First-principles data

LaCu5 (space group F-43m) / r2SCAN meta-GGA / reflectance (450 nm) 49 % / reflectance (550 nm) 57 % / reflectance (633 nm) 56 % / reflectance (650 nm) 56 %